tetragonal TbSF in P4/nmm, tetragonal by GGA-PBEsol → formation enthalpy -3.0 eV atom⁻¹